DFT results

Crystal, Space group, Method, ΔEf [eV/atom]
CdHg4SeSTe3, Pm, PET-MAD-S 1.6 (machine-learned potential), -0.27